DFT results

Zn on Hf's site near the interface of amorphous HfO2 on amorphous InGaZn4O7, 5.9 Å into the amorphous HfO2 from interface 1, at a site bonded to 6 O by HISS (remark: one site in one model; a metastable level in HSE06; includes a wider rearrangement of the stack; involves a charge at which the stack's own anions bond to each other; not converged with the cell's size; the same calculation in HSE06 missed its lab check) => thermodynamic transition level ε(0/-1) relative to the valence band maximum of amorphous InGaZn4O7 2.61 eV
N-decorated O vacancy near the interface of amorphous Al2O3 on amorphous InGaZn4O7, 0.2 Å from interface 1 on the amorphous Al2O3 side by HISS (remark: one site in one model; a metastable level in HSE06; the defect moves or rebonds away from this site; includes a wider rearrangement of the stack; the same calculation in HSE06 missed its lab check) => thermodynamic transition level ε(+4/+3) relative to the valence band maximum of amorphous InGaZn4O7 1.96 eV